First-principles data

HSE06 hybrid DFT predicts that an oxygen–phosphorus defect pair (O<sub>N</sub>–P<sub>Si</sub>) in beta-silicon nitride (charge -1, spin 1/2, on the N site with 3 Si at a mean 1.73 Å, about C1 symmetry, nucleus: Si with 4 N at 1.73 to 1.75 Å, 2.88 Å from the atom with the most spin) (remark: this charge is never the stable one; the isotropic part lacks core polarization) has a smallest-magnitude principal value of the ²⁹Si hyperfine tensor of -26.8 MHz, a middle principal silicon-29 HFC value by magnitude of -27.4 MHz and a ²⁹Si principal hyperfine coupling constant of largest magnitude of -33.3 MHz.

HSE06 hybrid DFT predicts that substitutional titanium (Ti<sub>Si</sub>) in silicon (charge -1, spin 1/2, about D2d symmetry, nucleus: Si with 4 Si at 2.36 Å, 6.66 Å from the atom with the most spin, mean of 8 alike) (remark: sensitive to the k-mesh; rough, as it's sensitive to the k-mesh; the isotropic part lacks core polarization) has a smallest-magnitude principal value of the ²⁹Si hyperfine tensor of -1.04 MHz, a middle principal silicon-29 HFC value by magnitude of -1.08 MHz and a ²⁹Si principal hyperfine coupling constant of largest magnitude of -1.22 MHz.

HSE06 hybrid DFT predicts that a carbon–tin defect pair (C<sub>O</sub>–Sn<sub>Si</sub>) in α-quartz silica (charge +1, spin 1/2, about C1 symmetry, nucleus: Si with 4 O at 1.60 to 1.68 Å, 2.87 Å from the atom with the most spin) (remark: this charge is never the stable one; the isotropic part lacks core polarization) has a smallest-magnitude principal value of the ²⁹Si hyperfine tensor of -15.1 MHz, a middle principal silicon-29 HFC value by magnitude of -15.3 MHz and a ²⁹Si principal hyperfine coupling constant of largest magnitude of -21.8 MHz.

HSE06 hybrid DFT gives a substitutional iron impurity at the silicon site (Fe<sub>Si</sub>) in 4H-silicon carbide in P6<sub>3</sub>mc, hexagonal (4H polytype, charge +1, spin 3/2, on the hexagonal site of Si, about C3v symmetry, nucleus: Si with 4 C at 1.88 to 1.89 Å, 3.08 Å from the atom with the most spin, mean of 3 alike) (remark: the ground state is unsure; the isotropic part lacks core polarization) a smallest-magnitude principal value of the ²⁹Si hyperfine tensor of -1.51 MHz, a middle principal silicon-29 HFC value by magnitude of -1.84 MHz and a ²⁹Si principal hyperfine coupling constant of largest magnitude of -4.09 MHz.